First-principles data

cubic silver tetracyanoborate (#215), +1.6% biaxial strain in the (001) plane, other dimensions held by DFT (LDA) -> energy relative to the unstrained cell 2.957 meV/atom, mean in-plane stress, positive in tension 1.582 GPa